Calculated properties

Within r²SCAN + SOC, Ba3RhO5 (P4/mbm, #127) is found to have a Rh orbital moment for magnetization along the c axis of 0.093 Bohr magnetons and a Rh orbital magnetic moment (spin quantization axis along a) of 0.049 Bohr magnetons.
Cr3RuRh4 (I4/mmm, #139) was studied in r²SCAN + SOC, where its Ru orbital moment for magnetization along the c axis equals 0.063 Bohr magnetons, its Rh orbital moment for magnetization along the c axis equals 0.017 Bohr magnetons, its Ru orbital magnetic moment (spin quantization axis along a) equals 0.060 Bohr magnetons and its Rh orbital magnetic moment (spin quantization axis along a) equals 0.021 Bohr magnetons.